Crystal	Symmetry	System	Method	Bader charge of the In atom in charge state 0 [e]
cubic Ga<sub>7</sub>AlAs<sub>8</sub>	F-43m	indium substitutional on gallium, an ordered alloy, on the 24g site with 4 As neighbours at a mean 2.46 Å	r²SCAN	0.83